First-principles data

[LAK on r2SCAN geometries] amorphous Ga-Zn mixed oxide with a molar Ga-to-Zn ratio of 2:1, O atom (bonded to 2 Ga and 1 Zn; 3.57 Å from the defect) at an O vacancy (charge +2; the missing O was bonded to 2 Ga and 1 Zn; nearest metals Ga at 1.9 Å, Ga at 2.2 Å, Zn at 2.5 Å, Ga at 3.4 Å and Ga at 3.5 Å) (remark: such values missed their lab check; a learned potential made the glass): C_Q(¹⁷O) = 4.96 MHz
[HSE06] trigonal YOF, substitutional vanadium impurity at the Y site (remark: this method missed its lab check on levels): emission FWHM at room temperature for electron capture in charge state +1 = 0.89 eV
[HSE06] hexagonal La₂O₃ (P3̄m1, no. 164), substitutional Rh impurity at the La site (remark: a further charge may be stable): highest stable defect charge state = 4 e
[LAK on r2SCAN geometries] a-InGaZnO (In:Ga:Zn = 3:1:2), O atom (bonded to 1 In, 1 Ga and 1 Zn; 2.93 Å from the defect) at an O vacancy with one H 3.6 Å away (charge -1; as H on metal; the missing O was bonded to 3 In and 1 Ga; the metals nearest to the vacant site are Zn at 1.5 Å, Ga at 1.6 Å, In at 2.5 Å, Zn at 2.8 Å and Zn at 3.5 Å) (remark: such values missed their lab check; a learned potential made the glass; it may ionize in a larger cell; metals trap two of the electrons, and in HSE06 such forms are almost never as stable as charge +1): C_Q(¹⁷O) = 3.85 MHz